DFT results

Compound; Space group; System; Theory; Mean density of states in a window of roughly ±0.2 eV centred on E_F [states/eV per atom]
CuSn2Te3; Immm; on the lattice of AgSn2Te3; PBEsol; 0.435